Computed values

OsC6N4H8Cl4 (P-1) was studied in r2SCAN+rVV10, where its Os-site μ_spin magnitude (incl. SOC) equals 0.89 Bohr magnetons.

Within DFT (r2SCAN), AuInCr4S8 (F-43m) is found to have a Cr-site μ_spin magnitude (incl. SOC) of 2.78 Bohr magnetons and a net spin moment μS from a spin-orbit calculation of 12.00 μB per formula unit.

rhombohedral Ba2SrReO6 (R-3) was studied in DFT (r2SCAN), where its Re-site μ_spin magnitude (incl. SOC) equals 0.40 Bohr magnetons and its net spin moment μS from a spin-orbit calculation equals 0.92 μB per formula unit.

tetragonal PaWO4 (I-4m2) was studied in r2SCAN+U, where its W-site μ_spin magnitude (incl. SOC) equals 1.38 Bohr magnetons.

Within DFT (r2SCAN), monoclinic Sr2Pb2Cu3CmO8 (P2/m) is found to have a Cm spin moment magnitude (with SOC) of 6.29 Bohr magnetons.

Within r2SCAN+rVV10, Fr2CrS2 (Ibam) is found to have a Cr-site μ_spin magnitude (incl. SOC) of 3.19 Bohr magnetons.

Within r2SCAN+U, triclinic Cu3AuF8 (P-1) is found to have a Cu-site μ_spin magnitude (incl. SOC) of 0.78 Bohr magnetons and an Au-site μ_spin magnitude (incl. SOC) of 0.53 Bohr magnetons.

rhombohedral Y2HfCo9 (R-3m) was studied in DFT (r2SCAN), where its Y-site μ_spin magnitude (incl. SOC) equals 0.28 Bohr magnetons, its Hf-site μ_spin magnitude (incl. SOC) equals 0.39 Bohr magnetons and its net spin moment μS from a spin-orbit calculation equals 11.63 μB per formula unit.